Computed values

A (100) thin film of Al8Mo2Nb (about 14 Å thick (on the ordered crystal's own axes), with Co for the outermost Al) was studied in r2SCAN (remark: doubtful: the cell isn't fully relaxed), where its work function equals 4.38 eV. Within PBEsol, substitutional Na on the Cu site in cubic Au3Cu (space group Pm-3m, #221) (1 in 8) is found to have a density of states within about 0.4 eV of the Fermi level of 0.294 states/eV per atom. Within HSE06, a neutral Se-on-Y antisite (next to 3 S and 3 Se) in Y6Se2S3 (space group P-1) (33-atom cell, from the pure elements) (remark: doubtful: it includes the strain energy of another functional's geometry) is found to have a formation energy of 2.43 eV. Within rVV10, an isolated sheet of monoclinic ordered Cd0.5Hg0.5Te (space group P21/c, #14) (1 layer) is found to have a hole mass (harmonic mean over directions) of 0.606 m_e. Within rev-vdW-DF2, 6R-tantalum disulphide is found to have a density of states within about 0.4 eV of the Fermi level of 0.525 states/eV per atom. Within r2SCAN, the (100) surface of SrAg2SbAs (space group P4/nmm) (6.9 Å film) is found to have a surface energy of 0.61 J/m². Within rev-vdW-DF2, rhombohedral S6SnTiV (space group R3, #146) is found to have a volume of 20.0 Å³ per atom. B1 zinc monoxide was studied in r2SCAN, where its calculated band gap equals 1.51 eV. As measured, ZnO (wurtzite, P63mc) has a band gap of 3.35 eV (300 K, direct). Within PBEsol, orthorhombic Hg3La2Pd4Zn (space group C222, #21) is found to have a density of states within about 0.4 eV of the Fermi level of 0.517 states/eV per atom, a highest zone-centre vibration of the computed cell of 210.2 cm⁻¹ and an energy of mixing from LaPd2Zn2 and LaPd2Hg2 in the I4/mmm structure of 0.696 meV/atom. Substitutional S on the N site in tetragonal Ga2GeMgN4 (space group I-42m, #121) (12.5% S) was studied in HSE06 (remark: doubtful: the cells may differ in a second way, such as a distortion that only some of them made, so their differences needn't come from the stated change), where its calculated widest gap near the Fermi level equals 2.351 eV. Within HSE03, an isolated sheet of monoclinic HfS2Se2Zr (space group C2/m, #12) (5 layers) is found to have a mean electron effective mass of 0.45 electron masses. Within HSE06, the monoclinic CuFeZr3(100) surface (space group C2/m, #12) (7.8 Å film) is found to have a work function of 2.77 eV. Within r2SCAN+rVV10+SOC, a neutral Cu interstitial defect in monoclinic NbS2Se2W (space group Cm, #8) (24-atom cell) is found to have a density of states within about 0.4 eV of the Fermi level of 0.343 states/eV per atom. A neutral S vacancy (next to 2 Pt and 1 S) in monoclinic PdPtS4 (space group P21/c, #14) (24-atom cell, from the pure elements) was studied in LAK (remark: doubtful: it includes the strain energy of another functional's geometry), where its formation energy equals 2.45 eV. A neutral As vacancy in K2Sc2As2O (space group I4/mmm) (35-atom cell) was studied in HSE06, where its calculated widest gap near the Fermi level equals 0.833 eV and its calculated gap between filled and empty levels equals 0.000 eV. The (100) surface of SrCa2Zn2 (space group Cmmm) (6.6 Å film) was studied in HSE06, where its calculated band gap equals 0.00 eV. A neutral S self-interstitial in monoclinic Li2S3Sn (space group C2/c, #15) (24-atom cell, from the pure elements) was studied in r2SCAN+rVV10 (remark: doubtful: it includes the strain energy of another functional's geometry), where its formation energy equals 1.03 eV. The (100) surface of Hf2CN (space group P4/nmm) (4.8 Å film) was studied in r2SCAN, where its density of states within about 0.2 eV of the Fermi level equals 0.477 states/eV per atom. Substitutional In on the Sc site (14-fold site) in orthorhombic Sc3Se (space group Pnma, #62) (1 in 24) was studied in r2SCAN, where its substitution energy equals -0.02 eV. Within r2SCAN, the rhombohedral nickel(III) fluoride(11-20) surface (space group R-3, #148) (7.2 Å film) is found to have an ionization potential of 8.79 eV. Substitutional Ba on the Sr site in orthorhombic Ag4Sn3Sr2Zn (space group C222, #21) (1 in 6) was studied in rev-vdW-DF2, where its density of states within about 0.4 eV of the Fermi level equals 0.443 states/eV per atom. Within HISS, the monoclinic As4GaIn4P(010) surface (space group Cm, #8) (6.3 Å film) is found to have a calculated smallest direct gap of 1.569 eV. A (110) thin film of ordered SrMg0.5Zn0.5 (about 8 Å thick) was studied in LDA, where its work function equals 1.84 eV. orthorhombic BaCdPdRh (space group Pmn21, #31) was studied in HSE06, where its calculated band gap equals 0.00 eV.